Simulation summary

Calculations on a Ga dangling bond with three N back-bonds plus an added H atom near the interface between Si$_{3}$N$_{4}$ and the polar faces of Al$_{0.25}$Ga$_{0.75}$N (0.6 Å into the Al0.25Ga0.75N from interface 1, the metal face, (0001), of Al0.25Ga0.75N against Si3N4) with HISS (remark: one site in one model; shallow levels aren't counted; a lower structure may be missing; a form with H as a separate proton is probably lower) yield a lowest-energy charge state over the entire Al$_{0.25}$Ga$_{0.75}$N bandgap of 0.00 e.